We ran r2SCAN+rVV10 on gold tin antimonide (Au3Sn2Sb2) (space group C2/m) and found that its permittivity at 633 nm (ε1) is -14 and its permittivity at 633 nm (ε2) is 27.
We ran r2SCAN on intermetallic Sr2Pd3ZnGa4 (space group P-4m2) and found that its permittivity at 633 nm (ε1) is -11 and its permittivity at 633 nm (ε2) is 12.
When intermetallic Y3AgCd3Ga2 (space group P-62m) is calculated with r2SCAN, the permittivity at 633 nm (ε1) is 3.9 and the permittivity at 633 nm (ε2) is 23.
When calcium nickel phosphide (CaNi6P4) (space group P-6m2) is calculated with r2SCAN, the permittivity at 633 nm (ε1) is -0.57 and the permittivity at 633 nm (ε2) is 14.
When intermetallic SrCuZn2 (space group R-3m) is calculated with r2SCAN, the permittivity at 633 nm (ε1) is -8.2 and the permittivity at 633 nm (ε2) is 8.0.
When barium iridium germanide (BaIrGe2) (space group Cmcm) is calculated with r2SCAN, the permittivity at 633 nm (ε1) is -2.0 and the permittivity at 633 nm (ε2) is 14.
We ran r2SCAN on strontium palladium gallium germanide (Sr2Pd6GaGe) (space group C2/m) and found that its permittivity at 633 nm (ε1) is 1.9 and its permittivity at 633 nm (ε2) is 17.
We ran r2SCAN on intermetallic YZn11 (space group I41/amd) and found that its permittivity at 633 nm (ε1) is 0.51 and its permittivity at 633 nm (ε2) is 47.
When Ba4YZn5 (space group P4/mmm) is calculated with r2SCAN, the permittivity at 633 nm (ε1) is -4.7 and the permittivity at 633 nm (ε2) is 12.
We ran r2SCAN on intermetallic NbCoNiRh (space group Pmmm) and found that its permittivity at 633 nm (ε1) is 6.1 and its permittivity at 633 nm (ε2) is 49.
We ran r2SCAN on Zr3Ir2PdAl3 (space group P-62m) and found that its permittivity at 633 nm (ε1) is 4.2 and its permittivity at 633 nm (ε2) is 27.
When GeTeSe (space group Immm) is calculated with r2SCAN+rVV10, the permittivity at 633 nm (ε1) is 12 and the permittivity at 633 nm (ε2) is 4.4.